DFT results

Compound	Space group	System	Method	Result
Cu₂Mg₂Ba	C2/m	-	DFT (r2SCAN)	G-modulus 18.5 GPa; Young's modulus 47.1 GPa; Poisson's ratio (μ) 0.27; density 4.21 g cm⁻³; bulk modulus 33.3 GPa; AU 0.41
Au₆Cu₅Pd	Immm	-	DFT (r2SCAN)	calculated band gap with SOC 0.00 eV
Hf3Ti3NiSb2	P-62m	121Sb Mössbauer spectrum	DFT (r2SCAN)	Sb isomer shift relative to InSb 2.45 mm/s; Sb quadrupole interaction eQV_zz 0.74 mm/s; Vzz(Sb) -1.69 ×10²¹ V/m²; electric field gradient asymmetry η at the antimony nucleus 0.16
Rh₂MgB	Pmma	-	DFT (r2SCAN)	bare Drude plasma energy 5.21 eV; lowest unscreened intraband plasma energy over electric-field directions 4.49 eV; energy of the lowest-lying plasmon 16.65 eV; plasmonic figure of merit −ε′/ε″ at 633 nm 0.12; solar absorptance αs (opaque) 42 %; T_vis of a 10 nm film 32 %
Sn₅AgSr₂	I4mm	-	DFT (r2SCAN)	ΔHf -0.4 eV per atom
SiSF2	Pnna	-	r2SCAN+rVV10 shifted to the HSE06 gap	refractive index n (λ → ∞) 1.67; ε∞ 2.79; refractive index at a wavelength of 589 nm 1.70; optical anisotropy Δn in the long-wavelength limit 0.101; birefringence value (Δn) at λ = 589 nm 0.111; νd 38
Zr₂AsSe₆	C2/m	-	r2SCAN+rVV10	imaginary part of the interband dielectric function at 3 eV 10; imaginary part of the interband dielectric function at 5 eV 12
In₈FeSc₂	P4/mmm	-	DFT (r2SCAN)	Sc 3d PDOS at EF (states/eV/Sc atom) 0.62; Fe 3d PDOS at EF (states/eV/Fe atom) 0.97; In 5s PDOS at EF (states/eV/In atom) 0.068; In 5p PDOS at EF (states/eV/In atom) 0.20